With harmonic transition-state theory on RPBE//rev-vdW-DF2, we obtain for the reaction Ni(dmap)2* → Ni(dmap)* + dmap* on Ni/Si-terminated NiSi(111) precovered with 10.4 O per nm² (1.54 nm² cell, dmap: 1-dimethylamino-2-propoxide) (remark: the surface itself rearranges; the layer rearranges into a lower form than its reference; the layer has a lower arrangement that the search missed; the barrier may be far too high, as the path may not begin at the reactant's lowest pose; counts from the reactant's rearranged layer; the top may be too high, as its layer is in a higher form than the reactant's; may include a further rebuilding of the surface; a lower path may have been missed) a log10 of the backward rate constant in s⁻¹ (300 °C, per site at unit coverages) of -26.4.
With LAK on r2SCAN geometries, we obtain for an O atom (bonded to 1 In and 2 Zn; 2.84 Å from the defect) at interstitial H (charge -1; as H on metal; nearest metals Zn at 1.6 Å, In at 2.0 Å, Zn at 2.4 Å, Zn at 2.7 Å and Zn at 3.1 Å) in amorphous In-Zn oxide (In:Zn = 1:1) (remark: such values missed their lab check; a learned potential made the glass; usually not the lowest form at this charge; includes a lasting rearrangement of the glass) a quadrupole coupling C_Q of ¹⁷O of 3.37 MHz.
With LC-ωPBE-D3(BJ)/SMD//B3LYP-D4, we obtain for the reaction of Si(NHSiH3)2(NH2)-NH2 (Si3N4 cluster model) with two HF in water to break the Si–N bond (1 M pre-complexed etchant, +3 explicit H2O, associative route) (remark: this method missed its lab check; ωB97M-V's Si-N barriers are far below those from measured etch rates) a Gibbs energy barrier at 25 °C (largest rise from the reactants or any minimum reached first) of 39.6 kJ/mol and a log10 of the Eyring rate per bond in s⁻¹ (25 °C, 1 mol/L of preassociated etchant) of 5.8.
With optB88-vdW//rev-vdW-DF2, we obtain for the reaction Ir(EtCp)(cod)* → Ir(cyclo[CCH2CH2CHCHCH2CH2CH])(EtCp)* + H* on Ir(211) (cod: 1,5-cyclooctadiene) (remark: the same calculation in rev-vdW-DF2 missed its lab check; an adsorbate's ring lies on the surface, and has nearly left its metal) an activation barrier from the adsorbed reactant of 0.30 eV.
With r2SCAN, we obtain for helium at an interstitial site in zirconium disilicide (ZrSi2) (Cmcm) (most stable position, He coordination: 5 Si) a vibrational energy ħω of He in the fixed host (lowest of three modes) of 80 meV, a vibrational energy ħω of He in the fixed host (middle of three modes) of 81 meV and a vibrational energy ħω of He in the fixed host (highest of three modes) of 88 meV.
Calculations on vanadium at the germanium position in rutile germanium dioxide (P42/mnm) (charge -1, spin 1, about D2h symmetry, nucleus: O with 2 Ge at 1.84 Å and 1 V at 1.97 Å, 1.97 Å from the atom with the most spin, mean of 2 alike) with HSE06 yield an isotropic ¹⁷O hyperfine coupling a of 4.60 MHz, an axial ¹⁷O hyperfine coupling b (A∥ = a + 2b) of 0.79 MHz, a quadrupole coupling eQVzz/h of ¹⁷O of 6.27 MHz, a field-gradient asymmetry η of 0.56, a net spin on the atom (in its Voronoi cell) of 0.005 electrons and a net s spin on the atom (in its PAW sphere) of -0.001 electrons.
Calculations on the beryllium–sulfur complex (Be_{Ga}–S_{As}) in cubic gallium arsenide (0 charge state, C_3v configuration) with RPBE at r2SCAN's lattice yield a bond length Be-S (at the defect, 64-site cell, one k-point) of 2.227 Å.
Calculations on substitutional N at the O site in a-InGaZnO with In:Ga:Zn = 2:3:1 (where the host O had one 1.98 Å bond to Ga and three bonds to In of 2.14, 2.20 and 2.28 Å) with HISS (remark: a learned potential made the glass; not checked against measurements, and a related check on crystals missed; a single hole may be bound too weakly; one site in one model) yield an effective correlation energy U of -1.87 eV.
Calculations on H_i near the SiO2/4H-SiC(0001) and (000-1) interfaces (structure model 3) (interface 1, 4H-SiC(0001) (Si face) against a-SiO2, site 5.0 Å into the SiO2, nearest neighbours 1 O for charge +1 and 1 Si for charge -1) with HSE06 (remark: one site in one model; a metastable level; this method missed its lab check; includes rebonding) yield a mass-weighted displacement ΔQ between the charge states (0/-1) of 7.9 amu^½ Å.
With r2SCAN, we obtain for a Ga atom (bonded to 4 O; 3.52 Å from the defect) at an O vacancy holding one H (charge +1; as H on metal; the missing O was bonded to 1 Ga and 2 Zn; nearest metals Ga at 1.9 Å, Zn at 1.9 Å, Zn at 2.5 Å, Ga at 3.3 Å and Zn at 3.4 Å) in amorphous 1:1:2 indium-gallium-zinc oxide (remark: not checked against measurements; a learned potential made the glass; without the cell's charged background, about 0.2 eV higher per unit of positive charge; with the core hole its sign may differ) an initial-state Ga 1s binding-energy shift (relative to its element's mean in the defect-free film) of -0.04 eV and an initial-state Ga 1s binding-energy shift (relative to the same atom without the defect) of 0.17 eV.
With r2SCAN, we obtain for O on C's site in C (Fd-3m) (net spin 1 μB at charge +1 and 0 μB at charge 0) (remark: the spin is unsure; may be a broken-symmetry spin state; other motions may carry the capture; such barriers missed their lab check, and real ones can be far lower) a Marcus capture barrier (hole capture at charge 0) of 0.22 eV.
With r2SCAN, we obtain for vacancy-mediated scandium diffusion in titanium disilicide (TiSi2) (Cmcm) (Ti-site substitution plus Ti vacancy, a < c < b cell convention) (remark: not checked against measurements) a solute-vacancy binding energy (positive if they attract) of 0.03 eV.
With ωB97M-V//r2SCAN+rVV10, we obtain for the ligand transfer O* + TaF5 → O-TaF4* + F*, which hands F to a top Hf atom (originally bonded to 6 O) on adsorbate-free m-HfO2(-111) (surface unit cell of 1.31 nm²) (remark: not checked against measurements; the ligand ends on another atom) a reaction energy (from the separated reactants to the product, at the best site found) of -3.76 eV.
With transition-state theory on RPBE, we obtain for a Ge monomer on Fe(100) (remark: the same calculation in r2SCAN+rVV10 missed its lab check on barriers) a rate per path of hopping in the easiest direction (25 °C) of 0.0016 s⁻¹, a rate per path of hopping in the easiest direction (100 °C) of 2.0 s⁻¹, a rate per path of hopping in the easiest direction (250 °C) of 6300 s⁻¹ and a rate per path of hopping in the easiest direction (400 °C) of 550000 s⁻¹.
With HSE06 on r2SCAN geometries, we obtain for Rh_i in amorphous Ge2As3Se5 (charge state +2, EF at midgap, averaged over the lowest-energy site of each cell) (remark: not checked against measurements; a learned potential made the glass; the guest binds to a flaw of the glass in some cells; charge or spin leaves the guest in some cells; the glass settled further in some cells) a solution energy (against a free Rh atom) of -4.03 eV.
Calculations on the silicon–vacancy complex (Si_{Hf}–Vac_{O}) in zircon-type hafnium silicate (charge +2, atom: Si with 6 O at 1.82 to 1.89 Å and 1 Si at 2.66 Å, part of the defect) with r2SCAN ΔSCF (remark: such values missed their lab check; the frozen core may make Si's shifts 10 to 20% too large) yield a core-level Si 2p binding-energy shift (relative to the perfect crystal) of 2.76 eV, an initial-state part of the Si 2p shift (relative to the perfect crystal) of 3.04 eV and a final-state (screening) part of the Si 2p shift (relative to the perfect crystal) of -0.28 eV.
Calculations on a single substitutional Ag impurity in the surface plane of Mo(111) with rev-vdW-DF2 yield a height of Ag above the clean surface's top atoms of 0.37 Å, a displacement of Ag from the lattice site of 0.37 Å, a distance from Ag to the nearest Mo of 2.76 Å, a Bader charge of Ag of -0.35 e and a largest displacement of a host atom of 0.08 Å.
With rev-vdW-DF2 with HSE06 band edges, we obtain for Pd on Sb's site in rhombohedral Sb2Te3 (R-3m) (with the pure elements as reservoirs) (remark: an unsure finite-size correction; not checked against measurements) a formation energy with Fermi level in mid gap of 0.15 eV and a most stable charge with Fermi level in mid gap of -1 e.
With RPBE on r2SCAN+rVV10 geometries, we obtain for one Nb atom on free-standing monolayer 1T-HfS2 with one S vacancy in the upper face (remark: not checked against measurements) a barrier to pass through the sheet from where it lands (from above) of 2.12 eV and a barrier to pass through the sheet from where it lands (from below) of 2.52 eV.
With r2SCAN-D4/SMD//B3LYP-D4 with 12 explicit outer waters, we obtain for the aqueous equilibrium [TiO(C3H2O4)(OH)2]²⁻ + C3H4O4 ⇌ [Ti(C3H2O4)2(OH)2]²⁻ + H2O (ligand, in any protonation state: malonate) (remark: not checked against measurements, and ωB97M-V/SMD's mean absolute error on binding constants is 2.5 log units) a log10 of the equilibrium constant at 25 °C of 10.3.
Calculations on the aluminum–oxygen complex (Al_{Y}–O_{i}) in cubic yttrium oxide (Ia-3) (charge 0, on the Y site with 6 O at 2.25 to 2.33 Å, atom: Al with 5 O at 1.83 to 2.09 Å, part of the defect) with r2SCAN ΔSCF (remark: such values missed their lab check, which had only other elements) yield a core-level Al 2p binding-energy shift (relative to Al on Y's site at charge 0) of 0.13 eV, an initial-state part of the Al 2p shift (relative to Al on Y's site at charge 0) of 0.17 eV and a final-state (screening) part of the Al 2p shift (relative to Al on Y's site at charge 0) of -0.04 eV.
Calculations on O_i defect in amorphous Ga-Zn oxide, cation ratio Ga:Zn = 1:2 (at a site where it rests at charge 0 as a peroxide ion, with O bonded to Zn at 1.97 Å, Zn at 2.04 Å, Zn at 2.20 Å, and O bonded to Zn at 2.01 Å, Ga at 2.20 Å, Zn at 2.50 Å) with r2SCAN (remark: a learned potential made the glass; not checked against measurements, and a related check on crystals missed; a single hole may be bound too weakly; one site in one model) yield a transition level below conduction band (-1/-2) of 1.13 eV and a transition level above valence band (-1/-2) of 0.41 eV.
Calculations on AlN(0001) with a 3/4 ratio of F to top-layer Al, after replacement of 3.0 N per nm² with 3 F per N (surface unit cell of 1.00 nm²) with r2SCAN+rVV10 (remark: a rebuilt layer, which a real surface needn't reach; from a provisional projection; the polar slab has an unscreened field) yield a mean F-Al ICOHP (added F bonded to 2 Al, with at least one of those over 0.6 Å above it) of -4.93 eV and a mean F-Al bond order ICOBI (added F bonded to 2 Al, with at least one of those over 0.6 Å above it) of 0.36.
Calculations on thermally activated ALD of MoSi2 on the silicon-terminated (10-11) plane of its hexagonal form, dosing MoBr4 and then SiH3N(CH3)2 (doses: 10 Pa for 2 s then 100 Pa for 10 s, with 5 s purges) with a mean-field microkinetic model on rev-vdW-DF2 (worse than guessing on published processes) (remark: this model missed its lab check; growth from the precursor alone may be false; some by-products' volatility is assumed; saturation is unsure, as dense layers rebuild the surface; self-limited growth, off the film's composition, with solid C favoured; the amount may depend on the film's assumed reach) yield a net Mo growth per cycle (200 °C) of 2.9 atoms/nm² and a net Si growth per cycle (200 °C) of 1.8 atoms/nm².